Computed values

| Compound | System | Theory | Remark | Result |
|---|---|---|---|---|
| tetragonal SnO$_2$ (P42/mnm) with 6.25% of the Sn atoms replaced by Nb (1.7×10²¹ cm⁻³) | neutral dopants arranged periodically, fixed undoped r2SCAN cell, without spin-orbit interaction | HSE06 on r²SCAN geometries | not checked against measurements | theoretical band gap of the pristine host 2.827 eV |
| 3C-SiC (F-43m) with Bi on 6.25% of the C sites (3.0×10²¹ cm⁻³) | periodic array of neutral dopants, at the undoped r2SCAN lattice, no spin-orbit coupling | LAK on r²SCAN geometries | not checked against measurements | theoretical band gap of the pristine host 2.134 eV |
| GaAs:C (F-43m, N_C = 8.1×10²⁰ cm⁻³, 3.7% of Ga sites) | neutral dopants arranged periodically, fixed undoped r2SCAN cell, without spin-orbit interaction | HSE06 on r²SCAN geometries | not checked against measurements | theoretical band gap of the pristine host 1.318 eV |
| Ge (Fd-3m) with Bi on 1.85% of the Ge sites (8.1×10²⁰ cm⁻³) | periodic array of neutral dopants, at the undoped r2SCAN lattice, no spin-orbit coupling, conduction band edge taken at L | HSE06 on r²SCAN geometries | not checked against measurements; the band edge that is followed isn't the host's outermost in this method | theoretical band gap of the pristine host 0.752 eV |
| 2H-MoTe2 (P63/mmc) with Ta on 12.5% of the Mo sites (1.6×10²¹ cm⁻³) | bulk layered crystal, periodic array of neutral dopants, at the undoped r2SCAN+rVV10 lattice, no spin-orbit coupling | r²SCAN on r²SCAN+rVV10 geometries | not checked against measurements | theoretical band gap of the pristine host 0.878 eV |
| SiGe:Ga (F-43m, N_Ga = 2.2×10²⁰ cm⁻³, 0.926% of Si sites) | ordered alloy supercell, periodic charge-neutral doping, pristine r2SCAN lattice constants, SOC not included | LAK on r²SCAN geometries | not checked against measurements | theoretical band gap of the pristine host 1.112 eV |
| InGaZnO4 (R3m) with Ti on 25% of the In sites (3.1×10²¹ cm⁻³) | crystal with Ga and Zn in separate layers, periodic array of neutral dopants, at the undoped r2SCAN lattice, no spin-orbit coupling | LAK on r²SCAN geometries | not checked against measurements | theoretical band gap of the pristine host 1.981 eV |
| 4H-SiC (P63mc) with Ge on 2.78% of the C sites (1.3×10²¹ cm⁻³) | periodic array of neutral dopants, site beside 4 Si (quasi-cubic), at the undoped r2SCAN lattice, site symmetry 3m, no spin-orbit coupling | HSE06 on r²SCAN geometries | not checked against measurements | theoretical band gap of the pristine host 3.137 eV |
| GaAs:N (F-43m, N_N = 6.9×10²⁰ cm⁻³, 3.12% of As sites) | neutral dopants arranged periodically, fixed undoped r2SCAN cell, without spin-orbit interaction | r2SCAN | not checked against measurements | theoretical band gap of the pristine host 0.926 eV; theoretical gap between occupied and unoccupied bands of the doped supercell at the sampled k-points 0.397 eV |
| 3.0×10²¹ cm⁻³ In-doped SiC (polytype 4H, P63mc, Si-site dopant fraction 6.25%) | neutral dopant in a periodic supercell, hexagonal site with 4 C neighbors, undoped r2SCAN lattice parameters, 3m site symmetry, without SOC | r2SCAN | not checked against measurements | theoretical band gap of the pristine host 2.605 eV |
| 2H-WS$_2$ (space group P63/mmc) doped with 2.3×10²¹ cm⁻³ bromine occupying 6.25% of the sulfur sites | layered bulk crystal, periodic neutral dopants, pristine r2SCAN+rVV10 cell, no SOC | HSE06 on r²SCAN+rVV10 geometries | not checked against measurements | theoretical band gap of the pristine host 1.576 eV |
| heavily doped InGaZnO$_4$ (R3m) in which 3.1×10²¹ antimony atoms per cm³ replace 25% of the indium atoms | crystal with separate Ga and Zn layers, neutral dopants in a periodic supercell, undoped r2SCAN lattice parameters, without SOC | HSE06 on r²SCAN geometries | not checked against measurements | theoretical band gap of the pristine host 2.996 eV; theoretical gap between occupied and unoccupied bands of the doped supercell at the sampled k-points 1.661 eV |
| 3C-SiC (F-43m) with N on 3.7% of the Si sites (1.8×10²¹ cm⁻³) | periodic array of neutral dopants, at the undoped r2SCAN lattice, site symmetry 3m, no spin-orbit coupling | LAK on r²SCAN geometries | not checked against measurements | theoretical band gap of the pristine host 2.132 eV; theoretical gap between occupied and unoccupied bands of the doped supercell at the sampled k-points 0.346 eV |
| InAs:C (F-43m, N_C = 2.8×10²⁰ cm⁻³, 1.56% of In sites) | neutral dopants in a periodic supercell, lattice constants fixed at the undoped r2SCAN+rVV10 values, without SOC | r2SCAN | not checked against measurements | theoretical band gap of the pristine host 0.134 eV |
| 2H-MoSe2 (P63/mmc) with N on 6.25% of the Se sites (2.0×10²¹ cm⁻³) | bulk layered crystal, periodic array of neutral dopants, at the undoped r2SCAN+rVV10 lattice, no spin-orbit coupling | HSE06 on r²SCAN+rVV10 geometries | not checked against measurements | theoretical band gap of the pristine host 1.387 eV |
| 1.3×10²¹ cm⁻³ Sb-doped SiC (polytype 4H, P63mc, C-site dopant fraction 2.78%) | neutral dopant in a periodic supercell, hexagonal site with 4 Si neighbors, undoped r2SCAN lattice parameters, 3m site symmetry, without SOC | HSE06 on r²SCAN geometries | not checked against measurements | theoretical band gap of the pristine host 3.137 eV |
| 1.0×10²¹ cm⁻³ Te-doped SiC (polytype 4H, P63mc, Si-site dopant fraction 2.08%) | neutral dopant in a periodic supercell, hexagonal site with 4 C neighbors, undoped r2SCAN lattice parameters, 3m site symmetry, without SOC | LAK on r²SCAN geometries | not checked against measurements | theoretical band gap of the pristine host 3.008 eV |
| Y-doped InAs (F-43m, 6.25% of In sites substituted, 1.1×10²¹ cm⁻³) | neutral dopants in a periodic supercell, lattice constants fixed at the undoped r2SCAN+rVV10 values, without SOC | TASK on r²SCAN geometries | not checked against measurements | theoretical band gap of the pristine host 0.654 eV; theoretical gap between occupied and unoccupied bands of the doped supercell at the sampled k-points 1.009 eV |
| InP:O (F-43m, N_O = 7.3×10²⁰ cm⁻³, 3.7% of P sites) | neutral dopants in a periodic supercell, lattice constants fixed at the undoped r2SCAN+rVV10 values, without SOC | TASK on r²SCAN geometries | not checked against measurements | theoretical band gap of the pristine host 1.835 eV |
| heavily doped InGaZnO$_4$ (R3m) in which 3.1×10²¹ yttrium atoms per cm³ replace 25% of the zinc atoms | crystal with separate Ga and Zn layers, neutral dopants in a periodic supercell, undoped r2SCAN lattice parameters, without SOC | LAK on r²SCAN geometries | not checked against measurements | theoretical band gap of the pristine host 1.981 eV |
| ZnO (P63mc) with Sb on 2.78% of the Zn sites (1.2×10²¹ cm⁻³) | periodic array of neutral dopants, at the undoped r2SCAN lattice, site symmetry 3m, no spin-orbit coupling | r2SCAN | not checked against measurements | theoretical band gap of the pristine host 1.232 eV |
| crystalline germanium (Fd-3m) with 6.8×10²⁰ cm⁻³ of phosphorus impurities occupying 1.56% of the lattice sites | periodically doped with neutral impurities, r2SCAN cell parameters from before doping, excluding SOC, CB edge read at the L point | HSE06 on r²SCAN geometries | not checked against measurements; the band edge that is followed isn't the host's outermost in this method | theoretical band gap of the pristine host 0.734 eV |
| Si3Ge (P-4m2) with Te on 4.17% of the Si sites (1.5×10²¹ cm⁻³) | ordered alloy, periodic array of neutral dopants, site beside 2 Si and 2 Ge, at the undoped r2SCAN lattice, site symmetry mm2, no spin-orbit coupling | HSE06 on r²SCAN geometries | not checked against measurements | theoretical band gap of the pristine host 0.905 eV |
| Se-doped InP (F-43m, 6.25% of P sites substituted, 1.2×10²¹ cm⁻³) | neutral dopants in a periodic supercell, lattice constants fixed at the undoped r2SCAN+rVV10 values, without SOC | LAK on r²SCAN geometries | not checked against measurements | theoretical band gap of the pristine host 1.598 eV |